Simulation summary

[PBE] TiSi [#65]: V/N = 15 A^3/atom
[WC] AuGaAl, (110) film, about 11 Å thick, with Sn for the outermost Al: electronic DOS in a window of about ±0.2 eV centered on the Fermi energy = 0.357 states/eV per atom